trigonal Mg₂Al₂Se₄S (P3̄m1, No. 164) by rev-vdW-DF2 -> net magnetization 0.00 μB/atom
tetragonal ordered BaHf₀.₁₂₅Ti₀.₈₇₅O₃ (I4mm, No. 107) by HSE06 -> net magnetization 0.00 μB/atom
tetragonal La₄SnTe₃ (I4/mmm, No. 139) by r²SCAN -> net magnetization 0.00 μB/atom
orthorhombic germanium disulphide (Fdd2, No. 43) by r²SCAN -> net magnetization 0.00 μB/atom
PdBr (R-3m) by optB86b-vdW -> net magnetization 0.00 μB/atom
monoclinic Cu₂ZnSiSe₂S₂ (Pc, No. 7) by HSE06 -> net magnetization 0.00 μB/atom
orthorhombic zinc germanium dinitride by r²SCAN+D4 -> net magnetization 0.00 μB/atom
trigonal Fe₁₀Al₆B (P3̄1m, No. 162) by r²SCAN -> net magnetization 1.37 μB/atom
monoclinic Cu₂HfTe₃ (C2/m, No. 12) by r²SCAN -> net magnetization 0.00 μB/atom
TbHBr2 (P63/mmc) by r²SCAN (remark: 4f moments left out) -> net magnetization 0.00 μB/atom
orthorhombic KAuSe (Cmcm, No. 63) by r²SCAN+rVV10 -> net magnetization 0.00 μB/atom
tetragonal cuprous aluminum tetrabromide (P4̄2c, No. 112) by r²SCAN -> net magnetization 0.00 μB/atom
tetragonal Sc₅MgAl₄ (P4/mmm, No. 123) by r²SCAN -> net magnetization 0.00 μB/atom
monoclinic Sr₃Ga₂P₄ (C2/c, No. 15) by r²SCAN+U -> net magnetization 0.00 μB/atom
Li2Co(CO3)2 (P21/c) by r²SCAN+U -> net magnetization 0.00 μB/atom
alpha-NaFeO2-type SrHfN₂ by HSEsol -> net magnetization 0.00 μB/atom